Crystal  Space group  System  Method  Remark  Result
amorphous InGaZnO4 with 6.9 OH per nm²  -  N atom (in C10H31N5Ta; bonded to 2 C and Ta; one of 3 alike) of reacted Ta(NMe2)5 (turned into C10H31N5Ta (with H from the slab, on Ga and O)), coverage 0.86 per nm²  HSE06 ΔSCF on r2SCAN+rVV10 geometries  its lab check passed, but had no case like this; one small patch, and a learned potential made the glass; the surface is metastable, as it has a lower form; other products may be lower  N 1s binding energy (referenced to the vacuum level of the adsorbate-free surface, calibrated to one measured line) 403.04 eV
Ba_Mo in free-standing monolayer 2H-MoS2  -  -  rev-vdW-DF2  the same atoms are lower as another defect; such values missed their lab check  donor level (+/0) above Ev 0.12 eV; donor level (+/0) below Ec 1.61 eV; ε(+1/0) − E_vac -6.04 eV; acceptor level (0/−) above Ev 1.01 eV; acceptor level (0/−) below Ec 0.72 eV; ε(0/-1) − E_vac -5.15 eV
gas-phase electron-impact dissociative ionization GeCl(NH2)3 + e⁻ → NH2⁺ + GeCl(NH2)2 + 2e⁻  -  -  r2SCAN-D4//ωB97X-D3(BJ)  not checked against measurements  thermodynamic threshold energy at 0 K 14.50 eV
the gas-phase dissociative ionization e⁻ + Ni(OAc) → Ni⁺ + OAc + 2 e⁻  -  -  B2GP-PLYP-D3(BJ)//ωB97X-D3(BJ)  not checked against measurements  thermodynamic threshold energy at 0 K 11.62 eV
the reaction Mo(N(CH3)2)4(g) + 4 H2(g) → Mo(s) + 2 N2(g) + 8 CH4(g)  -  -  CCSD(T) with measured sublimation enthalpies  -  ΔrH(298 K) -7.58 eV
α-Al2O3  R-3c, rhombohedral  Mo_{i} center  HSE06  a lower state may be missing; less sure for a partly filled d or f shell; the host's gap may be too narrow; this method missed its lab check  double donor level (2+/+) above Ev 5.08 eV; double donor level (2+/+) below Ec 3.03 eV; donor level (+/0) above Ev 5.97 eV; donor level (+/0) below Ec 2.14 eV; transition level (0/2−) above Ev 7.28 eV; transition level (0/2−) below Ec 0.83 eV
amorphous HfO2 with 6.7 OH per nm²  -  reaction OH* + aniline → NHPh* + H2O, 1.19 nm² cell, gas at 10 Pa  transition-state theory on ωB97M-V//r2SCAN+rVV10  not checked against measurements; one patch of a glass that a learned potential made  −kB d ln k_des/d(1/T) of the gaseous product at 250 °C 0.53 eV; log10(k_des/s⁻¹) of the gaseous product at 250 °C 11.2
methylated a-SiO2 representing SiOCH, with surface densities of 2.8 nm⁻² for Si-CH3 and 1.4 nm⁻² for OH  -  reaction O-[C4H12NSi]* + Ru(EtCp)(NC4H4) → O-Ru(NC4H4)* + [C4H12NSi]EtCp (Ru(EtCp)(NC4H4) = (ethylcyclopentadienyl)(pyrrolyl)ruthenium) at a full inhibitor layer of bis(dimethylamino)dimethylsilane (bound by SiMe2(NMe2)2 + H* → SiC4H12N* + C2H7N; 0.7 per nm²), 1.45 nm² surface unit cell  rev-vdW-DF2//r2SCAN+rVV10  not checked against measurements; one patch of a glass that a learned potential made; the slab may have a lower form  reaction energy from the separated reactants to the adsorbed products 2.61 eV; reaction energy including product desorption, relative to the separated reactants 3.67 eV
polar orthorhombic (Pca21) HfO2 with Ga on 12.5% of the cation sites and Ta on 12.5% of the cation sites  -  stress-free, one quasi-random Hf24Ga4Ta4O64 cell, single domain, axis 1 the long one and 3 along the polarization as counted from fluorite  r2SCAN+rVV10  not checked against measurements; functionals disagree widely  piezoelectric coefficient e33 -1.84 C/m2
W  Im-3m, cubic  freestanding nanowire (growth direction [111], diameter 1.19 nm), longitudinal transport at 300 K, 19 atoms per period  PBEsol on rescaled r2SCAN geometries  not checked against measurements  ballistic conductance Gb with EF shifted by -0.2 eV 17.1 G₀; ballistic conductance Gb with EF shifted by -0.1 eV 16.8 G₀; ballistic conductance Gb with EF shifted by +0.1 eV 18.0 G₀; ballistic conductance Gb with EF shifted by +0.2 eV 15.3 G₀
wurtzite GaN  P63mc  Mg migration by the interstitial mechanism, path: the lowest for long-range travel, charge +2  HSE06  a rival form or path lies close; not checked against measurements  migration volume ΔVm = ∂Em/∂P 5.2 Å^3; biaxial strain sensitivity of the activation energy for migration, (001) plane, tension positive -176 meV/%; strain sensitivity of the diffusion (migration) barrier, ∂Em/∂ε, uniaxial stress along [100], tension positive -60 meV/%
gas-phase electron–ZrF4(PH3) collision process yielding the ZrF3(PH3)⁺ fragment ion, a neutral F atom and 2 free electrons  -  -  B2GP-PLYP-D3(BJ)//ωB97X-D3(BJ)  not checked against measurements  thermodynamic threshold energy at 0 K 12.87 eV
lone aluminum atom adsorbed on the (311) plane of its own fcc crystal (Al)  -  ideal bulk-truncated surface  RPBE + transition-state theory with an assumed prefactor  the same calculation in r2SCAN missed its lab check; no saddle was resolved above the path's highest minimum; the saddle point is unconfirmed  log10 of the single-defect diffusivity in the [0-11] direction in cm² s⁻¹ at 300 °C -5.0; common logarithm of the surface mass-transport product δD (cm³/s) for diffusion along [0-11] at 100 °C -17.2; common logarithm of the surface mass-transport product δD (cm³/s) for diffusion along [0-11] at 300 °C -14.9; common logarithm of the surface mass-transport product δD (cm³/s) for diffusion along [0-11] at 400 °C -14.3
amorphous Si3N4  -  reaction Si-N + H2 → Si-H + H-N of one molecule with one Si-N bond, at one 1.66 Å bond picked for a low transition state and for a low product, with the attacked Si bonded to 4 N, and the leaving N to 2 Si at an angle of 113° to the bond  r2SCAN+rVV10  barely checked against measurements; a learned potential made the glass; probably about 0.2 eV too low, to judge by coupled cluster on molecules; the attacked bond doesn't fully break  energy of the activated complex relative to the free gas and the bare glass 1.78 eV; E_act with respect to the molecule's most favorable state next to the bond 0.16 eV
Ga2O3 in the amorphous state  -  O atom (bonded to 3 Ga; 2.45 Å from the defect) at an O vacancy holding one H (charge -1; as H on metal; the missing O was bonded to 3 Ga; nearest metals Ga at 1.7 Å, Ga at 1.9 Å, Ga at 2.3 Å, Ga at 3.4 Å and Ga at 3.6 Å)  LAK on r2SCAN geometries  such values missed their lab check; a learned potential made the glass; metals trap two of the electrons, and in HSE06 such forms are almost never as stable as charge +1  ¹⁷O QCC (C_Q) 5.57 MHz
A-type La2O3  -  F_{O} center, charge 0, spin 1/2, on the O site with 6 La at a mean 2.73 Å, about C3v symmetry, nucleus: La with 6 O at 2.33 to 2.79 Å and 1 F at 2.79 Å, 3.73 Å from the atom with the most spin, mean of 3 alike  r2SCAN on HSE06 geometries  this charge is never the stable one; the defect's images may have set the spin's place  spin density integrated over the atom's Voronoi cell 0.054 electrons
bare (0001) face of cobalt  -  bis(cyclopentadienyl)dihydridomolybdenum adsorbed, 0.84 nm² surface unit cell  r2SCAN+rVV10  crowded by its periodic images; the adsorbed molecule has a nearly broken bond  E_ads of the molecule (negative = bound) -2.04 eV
diamond cubic Si  -  N_{Si} center, neutral, off-center N, 1 unpaired electron, defect concentration 1×10²⁰ cm⁻³  r2SCAN + T-matrix and Boltzmann transport  this method missed its lab check; leaves out scattering by the defect's spin or reorientation  lattice contribution to the thermal conductivity at 200 K 134 W/m·K; lattice contribution to the thermal conductivity at 400 K 68.4 W/m·K; lattice contribution to the thermal conductivity at 600 K 47.4 W/m·K
reaction TiF* + H* → Ti* + HF* on Si-terminated C54-TiSi2(111)  -  -  rev-vdW-DF2  the saddle is only one stage's, and another may be higher; DFT didn't follow the whole path; the saddle is mainly another motion than the bond's breaking  r(Ti···F) of the scissile bond in the transition structure 4.71 Å; F-H bond length in the transition state (forming bond) 0.94 Å; magnitude of the imaginary frequency at the transition state in the rigid-slab approximation 172 cm^-1; net Bader charge on the adsorbate in the activated complex 0.91 e; zero-point energy correction to the forward activation energy 0.03 eV
the gas-phase dissociation CF2=CH → C2HF + F  -  parent molecule: 2,2-difluorovinyl radical  ωB97M-V//ωB97X-D3(BJ)  not checked against measurements  BDE at 0 K 2.73 eV
P42/nmc tetragonal ZrO2, Tm on 12.5% of cation sites, compensating O vacancies on 3.12% of O sites  -  zero stress, one Zr28Tm4O62 special quasirandom structure (SQS)  LDA  the same calculation in r2SCAN+rVV10 missed its lab check  average low-frequency dielectric constant at constant strain 32.8; minimum principal static dielectric constant (clamped, constant strain) 27.2; intermediate principal static dielectric constant at constant strain 34.0; largest principal static dielectric constant at fixed strain 37.3
gas-phase ion-pair formation e⁻ + TiF4(PMe3) → TiF3(PMe3)⁺ + F⁻ + e⁻  -  -  PBE0-D3(BJ)//ωB97X-D3(BJ)  not checked against measurements  thermodynamic threshold energy at 0 K 8.46 eV
Si–Sn bond cleavage in SiH2(OH)-SnH3 (a cluster model of SiGeSn) by F⁻ in aqueous solution  -  direct mechanism with no adduct intermediate, 3 additional explicit waters, etchant concentration 1 mol/L  ωB97M-V/C-PCM//B3LYP-D4  this method missed its lab check; a lower path may exist  ΔG‡ at 25 °C (maximum rise in G from the reactants or any prior minimum) 37.6 kJ/mol; log10 k (Eyring, per bond, k in s⁻¹, 25 °C, 1 M etchant) 6.2
Si3N4 on Si(001)  -  mean line of the regular Si atoms inside the Si in a stack  PBEsol ΔSCF on HSE06 geometries  one small model of the interface  Si 2p binding energy relative to the Si valence band maximum, calibrated to one measured line 99.61 eV